First-principles data

formula, symmetry, case, functional, result
NaCl-type cadmium telluride, -, -, PBEsol + spin-orbit coupling, ħω_max 16 meV
Ca3FeN3, P63/m, at 300 K, DFT (r2SCAN), lattice thermal conductivity along the a axis within a single 100 nm grain 3.4 W/m-K; κL along b in a single 100 nm grain 3.4 W/m-K; grain-interior phonon thermal conductivity parallel to c at 100 nm grain size 5.3 W/m-K
ordered Hg0.75Cd0.25Se, Pmn21, -, HSE06 + spin-orbit coupling, intrinsic carrier concentration ni at T = 300 K 2.7e+16 cm^-3; intrinsic carrier concentration ni at T = 600 K 6.3e+17 cm^-3; intrinsic carrier concentration ni at T = 900 K 2.5e+18 cm^-3
ZnPrSbO, P4/nmm, -, DFT (r2SCAN), total (electronic + ionic) dielectric constant 23.5